DFT results

Compound; Symmetry; Case; Theory; Br vibrational energy ħω (lowest of three modes, frozen host lattice) [meV]; Energy quantum of the second-highest of the three localised bromine vibrations with the host held fixed [meV]; Highest Br vibrational frequency ħω in the rigid-lattice approximation [meV]
Co; Fm-3m; Br trapped at a vacancy, ferromagnetic, Br next to 12 Co; RPBE; 11; 11; 11
WC; P-6m2, hexagonal; Br(i) migration, at rest Br takes a site of C and pushes that atom out, at the highest saddle for diffusion within the (001) plane, Br next to 3 C and 6 W, host C displaced off the lattice sites; r2SCAN meta-GGA; 32; 34; 49